Calculated properties

Compound & Space group & System & Method & Remark & Result \\
\hline
Ni2Al3 intermetallic & I4/mmm, no. 139 & - & OFR2 & - & volume 12.4 Å³/atom \\
CaAuAgIn intermetallic & F-43m, no. 216 & (110)-oriented surface, 9.8 Å film & SG4 & - & work function 3.11 eV \\
L21 TiPd2In & - & (110)-oriented surface, 4.5 Å film & HISS+SOC & doubtful: it includes the strain energy of another functional's geometry & surface energy 1.41 J/m2 \\
Ca2PtAuN & P4/mmm & S substituting for N, 1 in 8 & r2SCAN & - & density of states within about 0.4 eV of the Fermi level 0.389 states/eV per atom \\
La6IrSn2 intermetallic & P-62m, no. 189 & (10-10)-oriented surface, 14.7 Å film & HSE06 & - & density of states within about 0.2 eV of the Fermi level 0.822 states/eV per atom \\
Ba6CaMg & I4/mmm & (100) surface, 6.4 Å film & HSE06 & - & density of states within about 0.2 eV of the Fermi level 0.710 states/eV per atom \\
La2Pt4AuSn3 intermetallic & P-4m2, no. 115 & V_{Sn} (q = 0) defect (8-fold site), 30-atom cell, from the pure elements & HSE06 & doubtful: it includes the strain energy of another functional's geometry & formation energy 1.79 eV \\
platinum sulfide (Pt2S3) & C2/m, no. 12 & Se_{S} defect (site 3 of 3), 1 in 18 & HSE06+D3(BJ) & - & density of states within about 0.4 eV of the Fermi level 0.170 states/eV per atom \\
indium gallium aluminum arsenide (InGa3Al2As6) & C2, no. 5 & (100)-oriented surface, 18.2 Å film & PET-OMat-S (machine-learned potential) & - & surface energy 0.61 J/m2 \\
CrPd4 intermetallic & I4/m, no. 87 & (001)-oriented surface, 7.7 Å film & MACE-MPA-0 (machine-learned potential) & not the ground state & surface energy 1.53 J/m2 \\
Ba2Sr2S3O & I4/mmm, no. 139 & - & SG4 & - & mean electronic relative permittivity 4.854; long-wavelength refractive index (mean over directions) 2.203 \\
vanadium niobium oxide (VNbO4) & Cmm2, no. 35 & - & PBEsol & - & volume 10.8 Å³/atom \\
InGa4AlAs6 & Pm & neutral Ga-on-Al antisite, 48-atom cell & r2SCAN & - & mean outward shift of the defect site's first shell of neighbours 0.001 Å; largest shift of a host atom 0.005 Å \\
rubidium niobium chloride (Rb2NbCl6) & Fm-3m, no. 225 & Nb_{i} (q = 0) defect, 36-atom cell & HSE12 & doubtful: the run may have ended in a false, metastable or unconverged electronic or spin state & density of states within about 0.4 eV of the Fermi level 0.200 states/eV per atom \\
Rh2NiAl3 intermetallic & P4/mmm, no. 123 & V_{Al} (q = 0) defect (8-fold site), 24-atom cell & HSE12s & - & density of states within about 0.4 eV of the Fermi level 0.241 states/eV per atom \\
Zr6NbRh5 intermetallic & Immm, no. 71 & - & r2SCAN & - & lattice constant a 4.636 Å; lattice constant b 6.685 Å; lattice constant c 13.87 Å; density 8.922 g/cm³; mean distance to the nearest neighbour 2.834 Å; shortest distance between two atoms 2.821 Å \\
barium yttrium manganese phosphide (BaYMn4P4) & P4/mmm, no. 123 & Ba_{Y} (q = 0) defect, 40-atom cell, from the pure elements & LDA & doubtful: it includes the strain energy of another functional's geometry & formation energy 1.54 eV \\
iron aluminum silicide (Fe3Al2Si3) & P-1, no. 2 & Co_{Al} defect (15-fold site), 1 in 8 & LMBJ & doubtful: the moment doesn't fit the electron count, so bands are partly filled on this k-mesh & net spin moment of the cell 3.703 μB; largest spin moment on one atom 1.977 μB \\
YCuSi & P63/mmc & Al substituting for Si, 1 in 8 & PBEsol & - & density of states within about 0.4 eV of the Fermi level 0.467 states/eV per atom \\
Cd2Zn3S2Te3 & R3m & (11-20) surface, 8.4 Å film & PBEsol & - & surface energy 0.24 J/m2 \\
Mn3Fe intermetallic & - & (0001) surface slab, about 12 Å thick ({0001} on the underlying hexagonal axes), with Co for the outermost Fe & PBEsol & - & calculated band gap 0.00 eV \\
ordered Cd0.25Zn0.75S0.75Se0.25 & Pmm2, no. 25 & V_{Zn} (q = 0) defect (site 3 of 3), 32-atom cell & r2SCAN+D3(BJ)-ATM & doubtful: the moment doesn't fit the electron count, so bands are partly filled on this k-mesh & net spin moment of the cell 1.715 μB; largest spin moment on one atom 0.207 μB \\
Rb2VCl4Br2 & I4/mmm, no. 139 & Sr_{Rb} defect, 1 in 8 & r2SCAN & - & density of states within about 0.4 eV of the Fermi level 0.218 states/eV per atom; spin polarisation near the Fermi level 99.82 %; net spin moment of the cell 5 μB; largest spin moment on one atom 1.415 μB \\
MgScNi intermetallic & P-62m, no. 189 & (10-10)-oriented surface, 18.2 Å film & PBEsol & - & density of states within about 0.2 eV of the Fermi level 0.821 states/eV per atom \\